Computed values

V2FePt3 (space group Cmmm) by GGA-PBEsol (remark: not the ground state; without LO-TO splitting) -> highest-frequency Γ mode without LO–TO splitting 240 1/cm
tetragonal CoCuNiTi (space group No. 99) by EAM (force field) (remark: without LO-TO splitting) -> highest-frequency Γ mode without LO–TO splitting 269 1/cm
tetragonal Rh₃ScY₂ (space group No. 123) by PET-MAD-S 1.6 (machine-learned potential) (remark: without LO-TO splitting) -> highest-frequency Γ mode without LO–TO splitting 254 1/cm
tetragonal FeIr₈ (space group No. 139) by GGA-PBEsol (remark: without LO-TO splitting) -> highest-frequency Γ mode without LO–TO splitting 216 1/cm
CsSnF2Br (space group Cm) by GGA-PBEsol (remark: without LO-TO splitting) -> highest-frequency Γ mode without LO–TO splitting 388 1/cm
orthorhombic CsCuS (space group No. 63) by PET-OMat-S (machine-learned potential) (remark: without LO-TO splitting) -> highest-frequency Γ mode without LO–TO splitting 411 1/cm
tetragonal ordered Ta₂W₂.₅Mo₀.₅ (space group No. 123) by PET-MAD-S 1.6 (machine-learned potential) (remark: without LO-TO splitting) -> highest-frequency Γ mode without LO–TO splitting 222 1/cm
trigonal GeSnTe₃ (space group No. 162) by DFT-LDA (remark: without LO-TO splitting) -> highest-frequency Γ mode without LO–TO splitting 274 1/cm